First-principles data

According to RPBE, the Al_Si substitutional defect at the (131) twin boundary in C54-type TiSi2 (one impurity atom per 0.73 nm², a being the shortest cell edge and c the longest) (remark: not checked against measurements) has a Rice-Wang change in work of separation per solute atom, solute at its most stable site on either fracture surface (negative if embrittling) of -0.15 eV.
According to scalar-relativistic r2SCAN, a two-atom system of uncharged O and Pt in free space (lowest unrestricted SCF solution located) has a twice the total spin projection (2S_z) at 0.2 Å of 0.00, a twice the total spin projection (2S_z) at 0.25 Å of 0.00, a twice the total spin projection (2S_z) at 0.3 Å of 0.00, a twice the total spin projection (2S_z) at 0.35 Å of 2, a twice the total spin projection (2S_z) at 0.4 Å of 2 and a twice the total spin projection (2S_z) at 0.45 Å of 2.
At the DD-r2SCAN level, a N(O)-F(O) pair in bixbyite yttrium sesquioxide (charge-state-specific ground-state geometry) (remark: not checked against measurements) shows a relaxation volume of the defect with charge +1, electron chemical potential at the VBM of 4.0 Å³ and an Ω_rel for q = +1 with E_F at the conduction-band minimum of 8.6 Å³.
According to r2SCAN+rVV10, Hf_W–V_Se complex in free-standing monolayer 2H-WSe2 (remark: not checked against measurements) has a pairing energy for neutral pair from neutral constituents (energy released on pairing) of 0.13 eV.